| formula | space group | functional | theoretical minimum direct band gap [eV] | volumetric mass density [g cm⁻³] |
|---|---|---|---|---|
| RbRhSe$_5$Zn$_3$ | R3m, no. 160 | HSE | 2.31 | 5.51 |